Simulation summary

Compound  Space group  Case  Method  Remark  Result  expt.
InGaV2O6  Pnma  -  r²SCAN+U  -  net moment 0.0 μB/atom  -
BaRuI6  P-31m  -  DFT (r2SCAN)  the magnetic order is undecided  largest atomic moment 1.47 μB; magnetisation 0.06 T; lead of parallel spins over the best other order 0.0 meV per magnetic atom  -
RbAgSnBi2  I-4m2  -  DFT (r2SCAN)  -  volume 34 Å³/atom  -
LaRuSiO5  P2_1/c  -  DFT (r2SCAN)  the magnetic order is undecided  largest atomic moment 0.60 μB; magnetisation 0.11 T; lead of parallel spins over the best other order 0.0 meV per magnetic atom  -
Cu2HgO4  P-1  treated as non-magnetic  r²SCAN+rVV10  -  volume 13 Å³/atom  -
D022-TiGa3  I4/mmm  treated as non-magnetic  DFT (r2SCAN)  -  energy of formation -0.4 eV/atom  -
BiNbReO6  P2_1/c  -  hybrid DFT (HSE06)  -  volume 12 Å³/atom  -
MgMn2MoO6  R3  -  r²SCAN+U  -  energy of formation -2.2 eV/atom  -
Hf2SnO5  Pnma  -  r²SCAN+rVV10  -  net moment 0.0 μB/atom  -
CdInTiF6  P1  -  r²SCAN+U  the magnetic order is undecided  net moment 0.1 μB/atom  -
ScTa6Ge  Pm  -  DFT (r2SCAN)  -  density 13.55 g/cm³; energy above competing phases 43 meV/atom; cohesive energy 7.17 eV/atom; states at Fermi level 1.01 per eV per atom  -
Cu2Ru2O5  C2/m  -  DFT (r2SCAN)  -  largest atomic moment 0.67 μB; magnetisation 0.00 T; lead of parallel spins over the best other order -158 meV per magnetic atom  -
FeSb3O6  Ia-3  -  r²SCAN+U+rVV10  -  energy of formation -1.2 eV/atom  -
Sc3InSe4  C2/m  -  r²SCAN+rVV10  -  volume 23 Å³/atom  -
Na2RuF6  P4_2/mnm  -  DFT (r2SCAN)  the magnetic order is undecided  largest atomic moment 1.17 μB; magnetisation 0.00 T; lead of parallel spins over the best other order 0.0 meV per magnetic atom  -
iron(II) molybdate (FeMoO4)  P-1  -  r²SCAN+U  -  largest atomic moment 3.98 μB; magnetisation 0.00 T; lead of parallel spins over the best other order -60.6 meV per magnetic atom  -
SrMo2SnAs6  P-1  -  DFT (r2SCAN)  -  volume 22 Å³/atom  -
(001)-oriented Tl9BiTe6 surface  I4/m  -  r²SCAN+rVV10  -  surface energy 0.3 J/m2  -
HfIrCu  Pnma  -  a learned potential, on a structure that the potential relaxed and DFT didn't  -  volume by a learned potential, on a structure that it relaxed and DFT didn't 16.07 Å³ per atom; formation energy by a learned potential, on a structure that it relaxed and DFT didn't -0.522 eV per atom; energy above rivals by a learned potential, on a structure that it relaxed and DFT didn't 136 meV per atom  -
Ni3ScF15  C2  treated as non-magnetic  DFT (r2SCAN)  -  energy of formation -2.1 eV/atom  -
Cs2TlNbSe4  P2_12_12_1  -  HSEsol  -  energy of formation -1.1 eV/atom  -
PbMg2O4  Imma  -  DFT (r2SCAN)  -  density 6.16 g/cm³; energy above competing phases 38 meV/atom; cohesive energy 4.61 eV/atom  -
Cr2WO5  C2/c  -  r²SCAN+U  -  computed least direct gap 1.95 eV  -
Sc8Ti10N21  C2/m  -  DFT (r2SCAN)  -  bulk modulus 205 GPa  -
Li2Al2CrO5  C2/m  -  r²SCAN+U  -  volume 9 Å³/atom  -
AlTaWO7  Cc  -  r²SCAN+rVV10  -  energy of formation -2.8 eV/atom  -
Ga2HfO5  P2/m  -  PET-MAD, harmonic, on a structure that the potential relaxed and DFT didn't  -  lowest optical phonon at Γ (negative if imaginary) by a learned potential 40 cm⁻¹; highest phonon at Γ without the LO shift by a learned potential 801 cm⁻¹; lowest phonon among the waves that double the cell (negative if imaginary) by a learned potential 21 cm⁻¹; most imaginary phonon (negative, or 0 if there is none) by a learned potential 0 cm⁻¹; top of the phonon spectrum by a learned potential 803 cm⁻¹; mean phonon frequency by a learned potential 371 cm⁻¹  -
YAl2N3  Cmc2_1  -  AFQMC on the volume (with the RPA's size correction)  -  bulk modulus by AFQMC 166 GPa; volume by AFQMC 12.49 Å³ per atom; correction by AFQMC to the volume 0.6 %  -
LiLaGe  P-62m  treated as non-magnetic  DFT (r2SCAN)  -  energy of formation -0.8 eV/atom  -
MnGeTe3  R-3  -  DFT (r2SCAN)  -  bulk modulus 23 GPa  -
rock-salt SrO  Fm-3m  -  DD-r²SCANH with spin-orbit coupling  -  computed band gap 6.1 eV  band gap 5.8 eV
BeAlB  F-43m  -  DFT (r2SCAN)  -  bulk modulus 146 GPa  -